DFT results

When Se-site Cl in 2H-MoSe2 is calculated with G0W0 from r²SCAN + r²SCAN+rVV10 relaxation energies (remark: not converged with the cell's size; not checked against measurements), the transition level above valence band (+1/0) is 1.00 eV. We ran r2SCAN meta-GGA on Na substituting for Ti in amorphous TiSi (mean over sites) (remark: not checked against measurements; a learned potential made the glass) and found that its substitution energy (against bulk Na and bulk Ti) is 2.29 eV. When the gas-phase reaction Zn(NEt2)2 + NH3 → Zn(NH2)(NEt2) + HNEt2 is calculated with ωB97M-V//PBE0-D3(BJ) (remark: not checked against measurements; the barrier from the reactants' complex may be much higher), the activation enthalpy at 298 K (one step, from separated reactants) is 9.2 kJ/mol, the Gibbs energy of activation at 298 K and 1 bar (one step, from separated reactants) is 56 kJ/mol, the Gibbs energy of activation at 500 K and 1 bar (one step, from separated reactants) is 88 kJ/mol and the Gibbs energy of activation at 700 K and 1 bar (one step, from separated reactants) is 118 kJ/mol. When randomly distributed Si vacancies in RhSi in Pnma (3.0 per 100 lattice sites, or 6% of the Si sites) is calculated with r²SCAN on PBEsol geometries, the rough share of the projected density of states at the Fermi level (on Si) is 11 % and the rough share of the projected density of states at the Fermi level (on Rh) is 89 %. We ran RPBE//rev-vdW-DF2 on CHNC(CH3)NC* on Co/Si-terminated CoSi(100) (remark: the same calculation in rev-vdW-DF2 missed its lab check) and found that its formation energy (against CH4(g), NH3(g) and H2(g)) is 7.33 eV. We ran r2SCAN meta-GGA on the interface between bcc Ta(110) and hcp Ru(0001) (the lowest in energy of 3 small samples, listed from the bottom up, matched at 9:11 surface cells, strained by up to 0.1%, each crystal's close-packed rows turned from the last one's by 5°, with about 50% of the atoms exchanged at random between the two interfacial planes) (remark: this method missed its lab check; the mixing is imposed, and needn't be stable) and found that its work of adhesion (between the lower Ta and the upper Ru, including the energy of unmixing) is 5.89 J/m². We ran DFT (PBEsol) on La2IrIn8 in P4/mmm (r2SCAN structure) and found that its product ρλ of resistivity and mean free path (constant mean free path, along a) is 14.4 ×10⁻¹⁶ Ω m², its product ρλ of resistivity and mean free path (constant mean free path, along c) is 35.3 ×10⁻¹⁶ Ω m² and its product ρλ of resistivity and mean free path (constant mean free path, from the conductivity's mean over directions) is 17.9 ×10⁻¹⁶ Ω m². When wurtzite AlN with Mg on 33.3% of the cation sites and V on 16.7% of the cation sites (stress-free, one quasi-random Al24Mg16V8N48 cell, single domain) is calculated with r²SCAN+rVV10 (remark: not checked against measurements), the piezoelectric constant e31 is -0.51 C/m², the piezoelectric constant e15 is -0.15 C/m² and the piezoelectric constant e31,f of a clamped film is -1.70 C/m².